| Formula | System | Theory | Remark | Result |
|---|---|---|---|---|
| 2L WS₂ (R-type, AbA BcB → AbA CaC sliding) | stacking listed bottom to top, anions in uppercase | rev-vdW-DF2 | the same calculation in r2SCAN+rVV10 missed its lab check; sensitive to the choice of valence shells | domain wall (DW) width (shear type, Frenkel-Kontorova estimate) 4.20 nm |
| cyclo[CH(CH2CH3)CH2CH2CH2CH2] adsorbed on Si-terminated IrSi(011) (axes b < a < c) | - | optB88-vdW//rev-vdW-DF2 | the same calculation in rev-vdW-DF2 missed its lab check | adsorption energy (negative values indicate binding) -0.80 eV; formation energy relative to CH₄(g) and H₂(g) 3.85 eV |
| Ni(CO)⁻ formation from gaseous Ni(C₂H₄)(CO) by electron-induced dipolar dissociation with loss of C₂H₄⁺ | - | CCSD(T)//ωB97X-D3(BJ) | not checked against measurements; some of this molecule's thresholds have a large triples correction | thermochemical reaction threshold ΔE(0 K) 11.47 eV |
| W interstitial in a-Ta₅₀C₂₅N₂₅ | geometry-optimized from the largest cavities, site average | RPBE on r2SCAN geometries | not checked against measurements; a learned potential made the glass; the glass settled further at some sites | insertion energy relative to bulk W 0.80 eV |